DFT results

Formula  Space group  Case  Method  Result  experiment
4H-Si  -  -  MEAM (force field)  isotropic shear modulus μ (Hill approximation) 86.89 GPa; modulus of elasticity (Hill average) 202.6 GPa; elastic stiffness constant C11 193.9 GPa; elastic stiffness constant C12 66.90 GPa; elastic stiffness constant C13 -38.46 GPa; elastic stiffness constant C33 595.8 GPa  Si (Fd-3m): Young's modulus = 161 GPa (polycrystal); Si (phase not stated): shear modulus = 66.5 GPa (isotropic average)
InLiO  P4/mmm  -  RPBE  mean atomic volume 14.4 A^3/atom  -
rhombohedral PbSiAs₂  R3m  under biaxial strain of -1.5% in the (0001) plane  PBE+D3(BJ)  lattice parameter a 3.820 Å; c-axis lattice parameter 26.13 Å; ρ_calc 5.812 g/cm³; mean nearest-neighbour distance 2.470 Å; shortest center-to-vertex distance in the As coordination polyhedron 2.336 Å; maximum first-shell bond length around arsenic 2.445 Å  -
rhombohedral InAlO₃  R3̄c  -  DFT (PBEsol)  hole eff. mass (directional harmonic avg.) 1.736 m_e; isotropic shear modulus μ (Hill approximation) 76.27 GPa; modulus of elasticity (Hill average) 202.6 GPa; elastic stiffness constant C11 328.7 GPa; elastic stiffness constant C12 229.2 GPa  -
nitratine (NaNO₃)  R3̄c  (0001) biaxial strain, ε_∥ = +2.4%, ε_⊥ = 0  DFT (PBEsol)  mean nearest-neighbour distance 1.500 Å; shortest center-to-vertex distance in the O coordination polyhedron 1.263 Å; maximum first-shell bond length around oxygen 1.263 Å  -
orthorhombic tridymite (SiO₂)  C222₁  [010] axis strained by +3%, remaining dimensions unchanged  Vashishta (force field)  strain energy per atom 2.371 meV per atom; uniaxial stress (tension positive) 1.724 GPa  -
tetragonal Pb₃ZrTi₂O₉  P4mm  under biaxial strain of +2.4% in the (100) plane  hybrid DFT (HSE06)  computed minimum vertical band gap 3.805 eV  -
monoclinic Al₄P₃Sb  Cm  at the lattice parameters of Ga₄P₃Sb  PET-OMat-S (machine-learned potential)  lowest q = 0 optical phonon frequency ν_opt (minus sign if imaginary) 65.72 cm⁻¹  -